With r2SCAN, we obtain for a La(H2PO2)3(001) slab (P-1) (O-terminated, with H2P and H beneath) a filled surface states above valence top of 0.52 eV and a tensile surface stress averaged over directions of 0.1 N/m.

With r2SCAN, we obtain for the (110) surface of TiMo5Si2 (P-4m2) (ending in 2 Si over 2 Mo and, on the other side, ending in 2 Mo over TiMo) a mean surface energy of 2.91 J/m² and a mean tensile surface stress averaged over directions of 2.7 N/m.